DFT results

Within r²SCAN, the (0001) surface of MgZr4N3 (space group P63/mmc) is found to have a specific surface energy of 1.31 J/m².
Within r²SCAN, the (100) surface of La3SnO2 (space group I4/mmm) is found to have a specific surface energy of 0.83 J/m².
The (0001) surface of TeSe2 (space group R-3m) was studied in r2SCAN+rVV10, where its specific surface energy equals 0.16 J/m².
Within r²SCAN, the (100) surface of MgPd2Au (space group I4/mmm) is found to have a specific surface energy of 1.42 J/m².
Within r²SCAN, a (0001) slab of rhombohedral ZnIn2GeO6 (space group R3) (remark: may be polar) is found to have a specific surface energy of 1.16 J/m².
Within r2SCAN+rVV10, a (10-10) slab of rhombohedral PN5S3F2 (space group R3m) is found to have a specific surface energy of 0.12 J/m².
Within r²SCAN, the (11-1) surface of Li4Sn3Se8 (space group C2/m) is found to have a specific surface energy of 0.21 J/m².
Within r2SCAN+rVV10, a (12-1) slab of monoclinic lanthanum orthoantimonate (LaSbO4) (space group P21/c) is found to have a specific surface energy of 0.86 J/m².
The (10-17) surface of CaHfO3 (space group R-3) was studied in r²SCAN, where its specific surface energy equals 1.10 J/m².
A (10-10) slab of hexagonal ScAgGe (space group P-62m) was studied in r²SCAN, where its specific surface energy equals 1.47 J/m².
Within r²SCAN, a (0001) slab of rhombohedral CaMgGe3O8 (space group R-3m) (remark: may be polar) is found to have a specific surface energy of 1.72 J/m².
The (4-3-11) surface of La3Pd4 (space group R-3) was studied in r2SCAN+rVV10, where its specific surface energy equals 1.16 J/m².
The (10-2) surface of AgPdO2 (space group P2/m) was studied in r²SCAN, where its specific surface energy equals 1.13 J/m².
A (001) slab of monoclinic Ca2GaSnN (space group P21/m) was studied in r2SCAN+rVV10, where its specific surface energy equals 0.72 J/m².
The (11-22) surface of Ti6N (space group P-31c) was studied in r²SCAN, where its specific surface energy equals 2.37 J/m².
Within r²SCAN, a (30-1) slab of monoclinic Pd4Cu3 (space group C2/m) (remark: perhaps lowered by a distortion) is found to have a specific surface energy of 1.65 J/m².
Within r2SCAN+rVV10, a (101) slab of orthorhombic AgCdGaTe3 (space group C2221) is found to have a specific surface energy of 0.39 J/m².
Within r2SCAN+rVV10, a (10-12) slab of hexagonal KSnSb (space group P63mc) (remark: may be polar) is found to have a specific surface energy of 0.56 J/m².
Within r2SCAN+rVV10, the (11-1) surface of Ag2SnSe3 (space group Cc) (remark: perhaps lowered by a distortion) is found to have a specific surface energy of 0.44 J/m².
Within r²SCAN, a (010) slab of orthorhombic CuGeAsTe (space group Pmn21) is found to have a specific surface energy of 0.35 J/m².
A (010) slab of monoclinic Sr3Ga2O6 (space group P21/c) was studied in r²SCAN, where its specific surface energy equals 0.69 J/m².
Within r²SCAN, a (001) slab of monoclinic SmNi2Sn2 (space group P21/m) (ISPIN = 1) is found to have a specific surface energy of 1.29 J/m².
A (001) slab of tetragonal SrZr2Rh3 (space group P4/mmm) was studied in r²SCAN, where its specific surface energy equals 0.62 J/m².
Within r2SCAN+rVV10, a (010) slab of monoclinic Sr2SiS4 (space group P21) is found to have a specific surface energy of 0.52 J/m².
A (11-1) slab of B-niobium pentoxide was studied in r²SCAN, where its specific surface energy equals 0.90 J/m².
Within r²SCAN, a (100) slab of cubic BaTaO3 (space group Pm-3m) is found to have a specific surface energy of 1.28 J/m².
A (210) slab of orthorhombic Ca3Pt2Si2 (space group Pbcm) was studied in r²SCAN, where its specific surface energy equals 1.04 J/m².
Within r²SCAN, a (10-17) slab of rhombohedral ordered ErGa0.5Al1.5 (space group R-3m) is found to have a specific surface energy of 1.39 J/m².
Within r²SCAN, a (101) slab of tetragonal La2Ni4GeSb3 (space group P4mm) (ISPIN = 1) is found to have a specific surface energy of 1.06 J/m².
A (011) slab of monoclinic Y2Ta3Ge4 (space group P21/c) was studied in r²SCAN, where its specific surface energy equals 1.81 J/m².
A (210) slab of cubic TlBa2SbO6 (space group Fm-3m) was studied in r²SCAN, where its specific surface energy equals 1.13 J/m².
Within r2SCAN+rVV10, a (0001) slab of rhombohedral thallium bismuth telluride (TlBiTe2) (space group R-3m) is found to have a specific surface energy of 0.33 J/m².